When Ga3Ta2Zn (space group R-3m) is calculated with DFT-r2SCAN, the electronic DOS in a window of about ±0.2 eV centered on the Fermi energy is 0.218 states/eV per atom, the isotropically averaged Drude plasma energy is 4.357 eV, the in-plane Drude plasma frequency is 4.437 eV, the c-axis unscreened plasma energy is 4.192 eV, the bulk resistivity × MFP, directional mean is 20.30 10⁻¹⁶ Ω m² and the resistivity–mean free path product in the basal plane is 19.81 10⁻¹⁶ Ω m².
When SbTiZn2 (space group P4/mmm) is calculated with DFT-HSE06, the mean atomic volume is 17.2 A^3/atom.
We ran rSCAN on CuPd5 (space group P-62m) and found that its calculated bandgap is 0.00 eV.
We ran rMS-RPBEl on CaMgSn (space group P6_3mc) and found that its electronic DOS in a window of about ±0.2 eV centered on the Fermi energy is 0.131 states/eV per atom.
When AlGeS2 (space group R-3m) is calculated with AM05, the calculated bandgap is 0.00 eV.
We ran MACE-MPA-0 (machine-learned potential) on HfIn2O6Zn (space group R3) and found that its arithmetic mean of the Voigt and Reuss shear moduli is 50.68 GPa, its E_VRH is 136.1 GPa, its second-order elastic constant C11 is 247.3 GPa, its second-order elastic constant C12 is 128.1 GPa, its second-order elastic constant C13 is 91.72 GPa and its second-order elastic constant C33 is 200.3 GPa.
When CuInSe2 (space group P-4m2) is calculated with DFT-PBEsol, the lowest ω_opt(Γ) (< 0 if imaginary) is 50.45 cm⁻¹, the orientation-averaged phonon thermal conductivity at room temperature is 8.460 W/(m·K), the in-plane (⊥ c) lattice thermal conductivity at room temperature is 8.819 W/(m·K) and the mean phonon thermal conductivity κph at room temperature, excluding phonon-isotope scattering is 8.541 W/(m·K). Experiment gives CuInSe2 (I-42d) a thermal conductivity of 0.086 W/(cm K) (273 K). Experiment gives CuInSe2 (chalcopyrite, I-42d) a thermal conductivity of 3.7 W/(m K) (300 K).
When BaZn (space group R-3m) is calculated with DFT-r2SCAN, the room-temperature resistivity is 52.8 uOhm cm.
We ran DFT-r2SCAN on NbAuLi (space group Cmme) and found that its electronic DOS in a window of about ±0.2 eV centered on the Fermi energy is 0.441 states/eV per atom.
When AgInMnTe3 (space group P1) ((100)-plane biaxial strain: +1.5%) is calculated with DFT-HSE06, the largest local magnetic moment (spin contribution) is 4.468 Bohr magnetons.
When H6Rb2Si (space group Fm-3m) is calculated with DFT-PBEsol (remark: doubtful: two programs disagree under PBEsol), the reciprocal of the direction-averaged inverse hole effective mass is 1.250 m_0.
When CN3NbV3 (space group P3m1) (cell parameters taken from NbW3CN3) is calculated with DFT-r2SCAN, the ab-plane electron-phonon resistivity at room temperature is 46.22 uOhm cm, the phonon-induced electrical resistivity in the c direction at room temperature is 423.9 uOhm cm, the electron-phonon coupling strength λ is 0.449 and the electron mean free path at room temperature is 3.039 nm.
When CuCNTe (space group R3m) is calculated with PET-OMAD-S (machine-learned potential), the K0 is 42 GPa.
We ran GFN1-xTB (tight binding) on Ge13C (space group I-4m2) and found that its electronic DOS in a window of about ±0.4 eV centered on the Fermi energy is 0.096 states/eV per atom.
When VZr5 (space group C2/m) is calculated with DFT-HSE06, the electronic DOS in a window of about ±0.2 eV centered on the Fermi energy is 1.101 states/eV per atom.
We ran DFT-HSE06 on Rb2AsPS4 (space group P1) and found that its D_calc is 2.588 g/cm3, its ⟨dNN⟩ is 2.390 angstrom, its unit-cell edge length a is 6.129 angstrom, its lattice parameter b is 6.697 angstrom, its lattice constant c is 7.275 angstrom and its average bond length from As to its 3 closest atoms is 2.280 angstrom.
We ran r²SCAN+D3(BJ) on AsC2Nb3 (space group P6_3/mmc) and found that its mean atomic volume is 13.1 A^3/atom.
We ran PET-MAD-S 1.6 (machine-learned potential) on SiV5 (space group Cmmm) and found that its lowest ω_opt(Γ) (< 0 if imaginary) is 158.1 cm⁻¹.
We ran r²SCAN+SOC on Be3Se5TeZn3 (space group P3m1) and found that its effective mass of electrons is 0.18 m_0.
We ran PBEsol+SOC on BaH6Pd (space group R-3m) and found that its effective mass of electrons is 0.36 m_0.
We ran DFT-r2SCAN on Al7Ru (space group Pmmm) and found that its electronic DOS in a window of about ±0.2 eV centered on the Fermi energy is 0.378 states/eV per atom.
When CsH8Pd2Rb3 (space group P-4) is calculated with MACE-MPA-0 (machine-learned potential), the mean atomic volume is 22.2 A^3/atom.
We ran rev-vdW-DF2 on Mo2Se3Te5W2 (space group Pm) and found that its effective mass of electrons is 0.82 m_0.
We ran rVV10 on Br6CaSn2 (space group R-3m) and found that its effective mass of electrons is 0.40 m_0.
We ran DFT (LDA) on CoGaRuTi (space group F-43m) (under an applied pressure of 8 GPa) (remark: without LO-TO splitting) and found that its top zone-centre optical mode is 275 cm⁻¹.
We ran DFT-r2SCAN on Ge3O8Sn (space group Pmmm) and found that its K0 is 238 GPa.
We ran DFT-HSE06 on CdHgMg2Te4 (space group P3m1) (ε_biax = +2% in the (0001) plane, all other strains zero) (remark: doubtful: two programs disagree under PBEsol) and found that its calculated bandgap is 1.21 eV.
When ZrVW (space group Imma) is calculated with DFT-HSE06, the electronic DOS in a window of about ±0.4 eV centered on the Fermi energy is 0.989 states/eV per atom and the highest Γ-point phonon frequency of the simulation cell is 292.7 cm⁻¹.
We ran PET-OMAD-S+D3(BJ) (machine-learned potential) on GaGeKS2Se2 (space group C2) and found that its mean atomic volume is 25.3 A^3/atom.
We ran vdW-DF3-opt1 on L12 Ag3Mg (space group Pm-3m) (remark: doubtful) and found that its average electron speed at the Fermi level is 12.07 10⁵ m/s.
When As2CsK2Rb3 (space group P3m1) is calculated with WC (remark: doubtful: it includes the strain energy of another functional's geometry), the enthalpy of formation is -0.30 eV atom⁻¹.
When S3Se3SnZr2 (space group P3m1) is calculated with rVV10, the mean atomic volume is 24.7 A^3/atom.